First-principles data

When an ordered monolayer of the thiol C8H18S (R-SH → RS* + H*, R = octyl, H* on a surface anion) on bare rutile SnO2(110) (molecular coverage 3.11 nm⁻², 2 per periodic cell) is calculated with rev-vdW-DF2 (remark: not checked against measurements; sensitive to the slab's thickness), the reaction energy per molecule (from the uncoated surface and the gas, negative if favourable) is -2.40 eV and the reaction energy per area (from the uncoated surface and the gas, negative if favourable) is -7.5 eV/nm². We ran r2SCAN meta-GGA on an O atom (bonded to 1 Ga and 3 Zn; 3.75 Å from the defect) at interstitial H (charge -1; as a hydroxyl; nearest metals Ga at 2.4 Å, Ga at 2.4 Å, Zn at 2.6 Å, Zn at 3.1 Å and Zn at 3.1 Å) in amorphous InGaZnO4 (remark: not checked against measurements; a learned potential made the glass; metals trap two of the electrons, and in HSE06 such forms are almost never as stable as charge +1; includes a lasting rearrangement of the glass; without the cell's charged background, about 0.2 eV higher per unit of positive charge; with the core hole its sign may differ) and found that its initial-state O 1s binding-energy shift (relative to its element's mean in the defect-free film) is 0.15 eV and its initial-state O 1s binding-energy shift (relative to the same atom without the defect) is 0.09 eV.